Simulation summary

Within r²SCAN+rVV10 shifted to the HSE06 gap, CaYAgTe2S (space group Cmcm) is found to have a refractive index at 589 nm (along a) of 3.46, a refractive index at 589 nm (along b) of 3.53 and a refractive index at 589 nm (along c) of 3.08.